| Crystal | Symmetry | System | Theory | Remark | Result |
|---|---|---|---|---|---|
| YSc3O6 | P2_1/m | hole transport | HSE06 + spin-orbit coupling | - | peak relaxation-time-normalized power factor at room temperature 6.2 ×10¹⁰ W/(m K² s); peak relaxation-time-normalized power factor at 600 K 12 ×10¹⁰ W/(m K² s); peak relaxation-time-normalized power factor at 900 K 14 ×10¹⁰ W/(m K² s) |
| K2PdS2 | Immm | hole transport | r2SCAN + spin-orbit coupling | The undoped crystal's own electrons and holes change the coefficient by 10 μV/K or more up to 10¹⁸ per cm³ at 900 K, and the second set's often at heavier doping and lower temperature too. Those values hang on the gap, and on giving electrons and holes the same relaxation time. r2SCAN usually makes a gap too narrow. HSE06 gives these bands a gap of 2.24 eV | peak relaxation-time-normalized power factor at room temperature 32 ×10¹⁰ W/(m K² s); peak relaxation-time-normalized power factor at 600 K 52 ×10¹⁰ W/(m K² s); peak relaxation-time-normalized power factor at 900 K 61 ×10¹⁰ W/(m K² s) |
| AgP3Se6 | C2 | mobile electrons | r2SCAN + spin-orbit coupling | The undoped crystal's own electrons and holes change the coefficient by 10 μV/K or more up to 10¹⁸ per cm³ at 900 K, and the second set's often at heavier doping and lower temperature too. Those values hang on the gap, and on giving electrons and holes the same relaxation time. r2SCAN usually makes a gap too narrow. HSE06 gives these bands a gap of 1.38 eV | S at carrier concentration 1e+18 cm⁻³ and T = 600 K -602 uV/K; S at carrier concentration 1e+19 cm⁻³ and T = 600 K -405 uV/K; S at carrier concentration 1e+20 cm⁻³ and T = 600 K -221 uV/K; S at carrier concentration 1e+21 cm⁻³ and T = 600 K -84 uV/K |
| Li2UBr6 | P-31c | - | r2SCAN+rVV10 | without LO-TO splitting | top zone-centre optical mode 278 cm-1 |